Computed values

Th2NpO6 (#164) by r2SCAN+U -> K0 203 GPa
NaNb2CS2 (#194), spin-orbit: if heavy by r2SCAN -> logarithmic average phonon frequency ω_log in r2SCAN, including any spin-orbit correction 17.9 meV, London magnetic penetration depth of the defect-free crystal (r2SCAN plus any SOC correction) 66 nm, coherence length ξ of the defect-free superconductor from r2SCAN, with any correction for spin-orbit interaction 178 nm, r2SCAN pairing gap variation over the Fermi surface, with spin-orbit correction if any 25 %, r2SCAN λ⟨ω²⟩ with spin-orbit correction where applied 346 meV²
MnV2N3 (Cmcm) by r2SCAN -> V/N 8.7 Å3/atom
LiPbAt3 (#156) by HSE06 -> computed energy gap 2.09 eV